DFT results

## 3C-SiC in F-43m, Cr on Si's site, charge +2, no free-carrier scattering, 1e20 defects/cm³
PBEsol (partly with r2SCAN force constants) + T-matrix and Boltzmann transport results
remark: the same calculation in r2SCAN missed its lab check on dopants that give free carriers; the defect's scattering is probably a little low; may not be converged in the phonon mesh; from a small supercell, whose images affect the defect strongly
lattice thermal conductivity at 200 K: 398 W/(m K)
lattice thermal conductivity at 400 K: 193 W/(m K)
lattice thermal conductivity at 600 K: 133 W/(m K)